First-principles data

Q: What does r2SCAN give for Sc2GeSiO7 [Cm, No. 8]?
A: The formation energy is -3.13 eV/atom.

Task: estimate the MACE-MPA-0 (machine-learned potential) result for scandium manganese aluminum carbide (Sc5MnAl2C2) [I4/mmm, No. 139].
Answer: formation energy -0.50 eV/atom

Task: estimate the LDA result for cobalt nickel germanide (CoNiGe2) [Pmc21, No. 26].
Answer: formation energy -0.29 eV/atom

Q: What does PBE give for SnMo2TaSe4S4 [P3m1, No. 156] (remark: doubtful: it includes the strain energy of another functional's geometry)?
A: The formation energy is -0.56 eV/atom.

Task: estimate the RPBE result for La2LuScO6 [Pm] (remark: doubtful: it includes the strain energy of another functional's geometry).
Answer: formation energy -3.33 eV/atom

Q: What does PET-OMat-S+D3(BJ) (machine-learned potential) give for a two-dimensional (2D) nanosheet of GaInSeTe [R3m, No. 160] (thickness 1 layer)?
A: The formation energy is -0.27 eV/atom.

Task: estimate the PBE result for cobalt platinum nickel silicide (CoPtNi2Si4) [P21/m, No. 11] (remark: doubtful: it includes the strain energy of another functional's geometry).
Answer: formation energy -0.51 eV/atom

Q: What does PET-OMAD-S (machine-learned potential) give for a two-dimensional (2D) nanosheet of boron arsenide [Fmm2, No. 42] (thickness 1 layer) (remark: doubtful: it includes the strain energy of another functional's geometry)?
A: The formation energy is 0.46 eV/atom.

Task: estimate the PET-MAD-S 1.6 (machine-learned potential) result for cesium hexachloropalladate(IV) [Fm-3m, No. 225].
Answer: formation energy -1.46 eV/atom

Q: What does PBE+D3(BJ) give for a two-dimensional (2D) nanosheet of Bi4SeTe5 [Pm, No. 6] (thickness 1 layer)?
A: The formation energy is -0.16 eV/atom.

Task: estimate the PBEsol result for indium gallium aluminum nitride (InGa2Al9N12) [P31m, No. 157].
Answer: formation energy -1.22 eV/atom

Q: What does MACE-MPA-0 (machine-learned potential) give for potassium thallium bismuth sulfide (KTl2Bi3S6) [C2/m, No. 12]?
A: The formation energy is -0.56 eV/atom.

Q: What does PET-OMAD-S (machine-learned potential) give for Ga4In2P2Sb3As [P1, No. 1]?
A: The formation energy is -0.19 eV/atom.

Q: What does PET-OMAD-S (machine-learned potential) give for TaNb2N3 [R32]?
A: The formation energy is -1.36 eV/atom.

Task: estimate the PBEsol+D3 result for antifluorite lithium selenide.
Answer: formation energy -1.33 eV/atom
In the lab, it shows a formation enthalpy of -96 kcal/mol (298 K).

Q: What does PBE give for scandium indium oxide (ScInO3) [R32, No. 155] (remark: doubtful: it includes the strain energy of another functional's geometry)?
A: The formation energy is -2.50 eV/atom.